Task: estimate the HSE06 result for Al on Zr's site next to Si on Zr's site in monoclinic ZrO2 (space group P21/c) (charge 0, spin 1/2, about C1 symmetry, nucleus: Zr with 7 O at 2.04 to 2.36 Å, 2.16 Å from the atom with the most spin) (remark: a lower, rearranged state exists; the isotropic part is numerically unsure by about 3 MHz; the isotropic part lacks core polarization).
Answer: ⁹¹Zr Fermi contact term A_iso 8.29 MHz